Computed values

[GGA-PBEsol] ordered Mg0.5Cd0.5Se in P3m1: atomic volume = 27.2 Å³/atom